DFT results

Ni$_{2}$CoO$_{2}$(BO$_{3}$) (#55) was studied in r²SCAN+U, where its hole effective mass along b equals 1.1 m_0, its hole effective mass along the a axis equals 2.8 m_0 and its c-axis hole effective mass equals 3.2 m_0.